Calculated properties

Compound	Space group	Case	Functional	Remark	Result
MgPb4S4Se	C2/m	substitutional arsenic impurity at the selenium site (As_Se), 1-in-5 replacement	r2SCAN	-	a-axis lattice constant 13.81 Å; lattice parameter b 4.124 Å; cell parameter along the c axis 10.30 Å; mean dopant–neighbour distance over the 6 closest atoms 2.957 Å; change in average atomic volume -0.677 %
scheelite-type BaMoO4	I41/a	Sn substituting for Mo, 1 in 8	HSE06	doubtful: it includes the strain energy of another functional's geometry	substitutional energy 8.52 eV